At the a dielectric-dependent hybrid+SOC level, the BaSnO₃/BiLuO₃ heterojunction on a (001) LaYO₃ substrate shows a valence-band edge of BaSnO₃ above that of BiLuO₃ of -0.805 eV, a calculated band gap Eg of BaSnO₃ of 2.45 eV and a calculated band gap Eg of BiLuO₃ of 3.57 eV.
According to HSE06+SOC, the InₓGa₁₋ₓAs (x = 0.5625)/In₀.₁₂₅Al₀.₈₁₂₅Ga₀.₀₆₂₅As₀.₆₈₇₅Sb₀.₃₁₂₅ heterojunction on a (001) InP substrate has a valence-band edge of In₀.₅₆₂₅Ga₀.₄₃₇₅As above that of In₀.₁₂₅Al₀.₈₁₂₅Ga₀.₀₆₂₅As₀.₆₈₇₅Sb₀.₃₁₂₅ of 0.0456 eV and a calculated band gap Eg of In₀.₅₆₂₅Ga₀.₄₃₇₅As of 0.601 eV.
According to a dielectric-dependent hybrid+SOC, the β-(AlₓGa₁₋ₓ)₂O₃ (x = 0.125)/β-AlₓIn₁₋ₓGaO₃ (x = 0.75) heterojunction on a (2̄01) β-Al₀.₂₅Ga₁.₇₅O₃ substrate (remark: this method failed a lab check: barrier for holes) has a valence-band edge of β-Al₀.₂₅Ga₁.₇₅O₃ above that of β-Al₀.₇₅In₀.₂₅GaO₃ of -0.0737 eV.
When the interface of AlN with GaN is measured, the valence band offset is 0.7 eV (in size, (0001) face). At the HSE06+SOC level, AlN/GaN on AlN(0001) (remark: this method failed a lab check: barrier for holes) shows a valence-band edge of AlN above that of GaN of -0.896 eV.
According to a dielectric-dependent hybrid+SOC, the KTaO₃/BaₓCa₁₋ₓTiO₃ (x = 0.5) heterojunction on a (001) SrTiO₃ substrate has a valence-band edge of KTaO₃ above that of Ba₀.₅Ca₀.₅TiO₃ of -0.436 eV, a calculated band gap Eg of KTaO₃ of 3.85 eV and a calculated band gap Eg of Ba₀.₅Ca₀.₅TiO₃ of 3.39 eV.
According to a dielectric-dependent hybrid+SOC, the β-Ga₂O₃/β-(AlₓGa₁₋ₓ)₂O₃ (x = 0.125) heterojunction on a (010) β-Ga₂O₃ substrate (remark: this method failed a lab check: barrier for holes) has a valence-band edge of β-Ga₂O₃ above that of β-Al₀.₂₅Ga₁.₇₅O₃ of -0.0219 eV.
At the HSE06+SOC level, the AlₓGa₁₋ₓN (x = 0.4375)/InₓGa₁₋ₓN (x = 0.125) heterojunction on a (0001) GaN substrate (remark: this method failed a lab check: barrier for holes) shows a valence-band edge of Al₀.₄₃₇₅Ga₀.₅₆₂₅N above that of In₀.₁₂₅Ga₀.₈₇₅N of -0.411 eV.
At the a dielectric-dependent hybrid+SOC level, the PbTiO₃/NaSbO₃ heterojunction on a (001) LSAT substrate shows a valence-band edge of PbTiO₃ above that of NaSbO₃ of 2.21 eV, a calculated band gap Eg of PbTiO₃ of 2.30 eV and a calculated band gap Eg of NaSbO₃ of 3.63 eV.
At the a dielectric-dependent hybrid+SOC level, the KNbO₃/CaSnO₃ heterojunction on a (001) SrTiO₃ substrate shows a valence-band edge of KNbO₃ above that of CaSnO₃ of 0.681 eV, a calculated band gap Eg of KNbO₃ of 2.98 eV and a calculated band gap Eg of CaSnO₃ of 5.19 eV.
At the HSE06+SOC level, the InₓGa₁₋ₓAs (x = 0.4375)/In₀.₄₃₇₅Al₀.₃₁₂₅Ga₀.₂₅P heterojunction on a (001) GaAs₀.₉₃₇₅P₀.₀₆₂₅ substrate shows a valence-band edge of In₀.₄₃₇₅Ga₀.₅₆₂₅As above that of In₀.₄₃₇₅Al₀.₃₁₂₅Ga₀.₂₅P of 0.826 eV and a calculated band gap Eg of In₀.₄₃₇₅Ga₀.₅₆₂₅As of 0.788 eV.
At the a dielectric-dependent hybrid+SOC level, the PbTiₓGe₁₋ₓO₃ (x = 0.25)/CaSnO₃ heterojunction on a (001) NdGaO₃ substrate shows a valence-band edge of PbTi₀.₂₅Ge₀.₇₅O₃ above that of CaSnO₃ of 1.60 eV, a calculated band gap Eg of PbTi₀.₂₅Ge₀.₇₅O₃ of 2.76 eV and a calculated band gap Eg of CaSnO₃ of 5.32 eV.
According to a dielectric-dependent hybrid+SOC, the β-(InₓGa₁₋ₓ)₂O₃ (x = 0.25)/β-(AlₓGa₁₋ₓ)₂O₃ (x = 0.125) heterojunction on a (010) β-In₀.₂₅Ga₁.₇₅O₃ substrate (remark: this method failed a lab check: barrier for holes) has a valence-band edge of β-In₀.₅Ga₁.₅O₃ above that of β-Al₀.₂₅Ga₁.₇₅O₃ of -0.0315 eV.
At the HSE06+SOC level, the Ge₁₋ₓSnₓ (x = 0.0625)/GaAs₁₋ₓSbₓ (x = 0.625) heterojunction on a (110) In₀.₃₂₅Ga₀.₆₇₅As substrate shows a valence-band edge of Ge₀.₉₃₇₅Sn₀.₀₆₂₅ above that of GaAs₀.₃₇₅Sb₀.₆₂₅ of 0.0701 eV, a calculated band gap Eg of Ge₀.₉₃₇₅Sn₀.₀₆₂₅ of 0.148 eV and a calculated band gap Eg of GaAs₀.₃₇₅Sb₀.₆₂₅ of 0.701 eV.
According to HSE06+SOC, the Ge/ZnₓCd₁₋ₓS (x = 0.5) heterojunction on a (110) Ge substrate has a valence-band edge of Ge above that of Zn₀.₅Cd₀.₅S of 2.03 eV, a calculated band gap Eg of Ge of 0.716 eV and a calculated band gap Eg of Zn₀.₅Cd₀.₅S of 2.54 eV.
According to a dielectric-dependent hybrid+SOC, the PbTiₓGe₁₋ₓO₃ (x = 0.25)/NaSbO₃ heterojunction on a (001) LaAl₀.₅Ga₀.₅O₃ substrate has a valence-band edge of PbTi₀.₂₅Ge₀.₇₅O₃ above that of NaSbO₃ of 1.89 eV, a calculated band gap Eg of PbTi₀.₂₅Ge₀.₇₅O₃ of 2.75 eV and a calculated band gap Eg of NaSbO₃ of 3.76 eV.
According to a dielectric-dependent hybrid+SOC, the β-(AlₓGa₁₋ₓ)₂O₃ (x = 0.125)/β-AlGaO₃ heterojunction on a (010) β-Ga₂O₃ substrate (remark: this method failed a lab check: barrier for holes) has a valence-band edge of β-Al₀.₂₅Ga₁.₇₅O₃ above that of β-AlGaO₃ of 0.0517 eV.
At the a dielectric-dependent hybrid+SOC level, the CaSnO₃/BiAlO₃ heterojunction on a (001) LSAT substrate shows a valence-band edge of CaSnO₃ above that of BiAlO₃ of -1.27 eV, a calculated band gap Eg of CaSnO₃ of 5.33 eV and a calculated band gap Eg of BiAlO₃ of 2.88 eV.
According to a dielectric-dependent hybrid+SOC, the β-Ga₂O₃/β-(AlₓIn₁₋ₓ)₂O₃ (x = 0.75) heterojunction on a (010) β-Ga₂O₃ substrate (remark: this method failed a lab check: barrier for holes) has a valence-band edge of β-Ga₂O₃ above that of β-Al₁.₅In₀.₅O₃ of 0.225 eV.
According to a dielectric-dependent hybrid+SOC, the β-(AlₓGa₁₋ₓ)₂O₃ (x = 0.25)/β-Al₁.₅In₀.₂₅Ga₀.₂₅O₃ heterojunction on a (2̄01) β-Ga₂O₃ substrate (remark: this method failed a lab check: barrier for holes) has a valence-band edge of β-Al₀.₅Ga₁.₅O₃ above that of β-Al₁.₅In₀.₂₅Ga₀.₂₅O₃ of 0.160 eV.
At the HSE06+SOC level, the In₀.₉₃₇₅Al₀.₀₆₂₅As₀.₃₁₂₅P₀.₆₈₇₅/CdS₁₋ₓSeₓ (x = 0.0625) heterojunction on a (110) InP substrate shows a valence-band edge of In₀.₉₃₇₅Al₀.₀₆₂₅As₀.₃₁₂₅P₀.₆₈₇₅ above that of CdS₀.₉₃₇₅Se₀.₀₆₂₅ of 1.03 eV, a calculated band gap Eg of In₀.₉₃₇₅Al₀.₀₆₂₅As₀.₃₁₂₅P₀.₆₈₇₅ of 1.17 eV and a calculated band gap Eg of CdS₀.₉₃₇₅Se₀.₀₆₂₅ of 2.03 eV.
According to HSE06+SOC, the ZnS₁₋ₓTeₓ (x = 0.5)/AlP₁₋ₓSbₓ (x = 0.3125) heterojunction on a (110) GaAs substrate has a valence-band edge of ZnS₀.₅Te₀.₅ above that of AlP₀.₆₈₇₅Sb₀.₃₁₂₅ of -0.441 eV, a calculated band gap Eg of ZnS₀.₅Te₀.₅ of 2.20 eV and a calculated band gap Eg of AlP₀.₆₈₇₅Sb₀.₃₁₂₅ of 1.41 eV.
At the HSE06+SOC level, the GaP₁₋ₓSbₓ (x = 0.625)/AlP heterojunction on a (110) GaAs substrate shows a valence-band edge of GaP₀.₃₇₅Sb₀.₆₂₅ above that of AlP of 1.58 eV, a calculated band gap Eg of GaP₀.₃₇₅Sb₀.₆₂₅ of 0.621 eV and a calculated band gap Eg of AlP of 2.05 eV.
At the HSE06+SOC level, In0.75Ga0.25As/In0.25Al0.6875Ga0.0625As on In0.25Al0.75As(001) shows a valence-band edge of In₀.₇₅Ga₀.₂₅As above that of In₀.₂₅Al₀.₆₈₇₅Ga₀.₀₆₂₅As of 0.514 eV and a calculated band gap Eg of In₀.₇₅Ga₀.₂₅As of 0.468 eV.
According to HSE06+SOC, the AlₓGa₁₋ₓN (x = 0.8125)/InₓAl₁₋ₓN (x = 0.125) heterojunction on a (0001) GaN substrate (remark: this method failed a lab check: barrier for holes) has a valence-band edge of Al₀.₈₁₂₅Ga₀.₁₈₇₅N above that of In₀.₁₂₅Al₀.₈₇₅N of 0.0551 eV.
According to HSE06+SOC, the Ge/GaAs₁₋ₓSbₓ (x = 0.5) heterojunction on a (110) In₀.₂₅Ga₀.₇₅As substrate has a valence-band edge of Ge above that of GaAs₀.₅Sb₀.₅ of 0.122 eV, a calculated band gap Eg of Ge of 0.340 eV and a calculated band gap Eg of GaAs₀.₅Sb₀.₅ of 0.848 eV.
At the a dielectric-dependent hybrid+SOC level, the PbTiO₃/CaZrO₃ heterojunction on a (001) SrTiO₃ substrate shows a valence-band edge of PbTiO₃ above that of CaZrO₃ of 1.51 eV, a calculated band gap Eg of PbTiO₃ of 2.41 eV and a calculated band gap Eg of CaZrO₃ of 6.23 eV.
According to HSE06+SOC, the GaP₁₋ₓSbₓ (x = 0.6875)/Ge₁₋ₓSnₓ (x = 0.125) heterojunction on a (110) In₀.₂₅Ga₀.₇₅As substrate has a valence-band edge of GaP₀.₃₁₂₅Sb₀.₆₈₇₅ above that of Ge₀.₈₇₅Sn₀.₁₂₅ of -0.114 eV, a calculated band gap Eg of GaP₀.₃₁₂₅Sb₀.₆₈₇₅ of 0.737 eV and a calculated band gap Eg of Ge₀.₈₇₅Sn₀.₁₂₅ of 0.268 eV.
According to HSE06+SOC, the AlAs₁₋ₓSbₓ (x = 0.75)/CdS₁₋ₓSeₓ (x = 0.8125) heterojunction on a (110) GaSb substrate has a valence-band edge of AlAs₀.₂₅Sb₀.₇₅ above that of CdS₀.₁₈₇₅Se₀.₈₁₂₅ of 1.18 eV, a calculated band gap Eg of AlAs₀.₂₅Sb₀.₇₅ of 1.46 eV and a calculated band gap Eg of CdS₀.₁₈₇₅Se₀.₈₁₂₅ of 1.44 eV.
According to HSE06+SOC, the MgSe/InₓAl₁₋ₓP (x = 0.75) heterojunction on a (110) In₀.₃₁₂₅Ga₀.₆₈₇₅As substrate has a valence-band edge of MgSe above that of In₀.₇₅Al₀.₂₅P of -1.19 eV, a calculated band gap Eg of MgSe of 3.50 eV and a calculated band gap Eg of In₀.₇₅Al₀.₂₅P of 1.94 eV.
At the HSE06+SOC level, the AlₓGa₁₋ₓN (x = 0.25)/AlₓGa₁₋ₓN (x = 0.125) heterojunction on a (0001) GaN substrate (remark: this method failed a lab check: barrier for holes) shows a valence-band edge of Al₀.₂₅Ga₀.₇₅N above that of Al₀.₁₂₅Ga₀.₈₇₅N of -0.0762 eV.
According to HSE06+SOC, Zn0.9375Mg0.0625Se/In0.75Al0.25P on In0.75Ga0.25P(110) has a valence-band edge of Zn₀.₉₃₇₅Mg₀.₀₆₂₅Se above that of In₀.₇₅Al₀.₂₅P of -0.366 eV, a calculated band gap Eg of Zn₀.₉₃₇₅Mg₀.₀₆₂₅Se of 2.16 eV and a calculated band gap Eg of In₀.₇₅Al₀.₂₅P of 1.96 eV.
According to HSE06+SOC, the InₓAl₁₋ₓP (x = 0.625)/ZnSe heterojunction on a (110) GaAs substrate has a valence-band edge of In₀.₆₂₅Al₀.₃₇₅P above that of ZnSe of 0.377 eV, a calculated band gap Eg of In₀.₆₂₅Al₀.₃₇₅P of 2.08 eV and a calculated band gap Eg of ZnSe of 2.32 eV.